Calculated properties

compound & symmetry & system & method & remark & result \\
\hline
tetragonal ordered Ge0.5Si0.5O2 & I-4 & +1.5% biaxial strain parallel to (001) & PBE & - & total (electronic + ionic) dielectric constant 5 \\
monoclinic ZrTaNb4N6 & C2/m & under an applied pressure of 7.5 GPa & PBEsol & - & density of states N(E) averaged over approximately EF ± 0.4 eV 0.318 states/eV per atom \\
tetragonal LiLaIn6 & P4/mmm & uniaxially strained by +2% along [110] & LDA & - & density of states N(E) averaged over approximately EF ± 0.2 eV 0.493 states/eV per atom \\
hexagonal Co5Cu3 & P-6m2 & -1.2% biaxial strain parallel to (0001) & AM05 & - & magnetic moment per atom 1.0 μB/atom \\
MgZn3O4 & Pmm2 & - & PBEsol & - & mean atomic volume 12 Å^3/atom \\
cubic Ti2Ge & Fd-3m & - & LAK & doubtful: it includes the strain energy of another functional's geometry & formation energy per atom 0.0 eV per atom \\
GaN & - & sheet & LDA & - & ionization potential (IP) 5.6 eV \\
monoclinic Ag7In3 & C2 & - & PBE & - & mean atomic volume 19 Å^3/atom \\
CsCl-type LiAu & - & sheared by +2.4% between the [001] and [110] axes & PBE & - & density of states N(E) averaged over approximately EF ± 0.2 eV 0.237 states/eV per atom; average band velocity magnitude at EF 11.14 10⁵ m/s; E_strain 1.052 meV per atom; shear stress σs 0.947 GPa \\
tetragonal Cs2SnGeI6 & P4/m & - & PBEsol & - & softest optical mode frequency at q = 0 (negative if unstable) -99.65 1/cm \\
trigonal InGa2P3 & P3m1 & -1.2% biaxial strain parallel to (11-20) & PBE & - & softest optical mode frequency at q = 0 (negative if unstable) 55.37 1/cm \\
trigonal CdMn2GeO6 & P-3m1 & - & PET-OMat-S (machine-learned potential) & doubtful: it relaxed to a cell whose proportions differ from the given one's by over 8% & C44 48.37 GPa \\